At the r2SCAN+D4 level, Ba2Ca2SbTe2Cl in I4/mmm (remark: doubtful: it includes the strain energy of another functional's geometry) shows a ΔH_mix relative to Ba4SbTe2Cl (I4/mmm) and Ca4SbTe2Cl (I4/mmm) of 54.73 meV per atom.
According to r²SCAN, BaCa3SbTe2Cl in Immm (remark: doubtful: the cell and its end members may not have kept one structure) has a ΔH_mix relative to Ba4SbTe2Cl (I4/mmm) and Ca4SbTe2Cl (I4/mmm) of 33.45 meV per atom.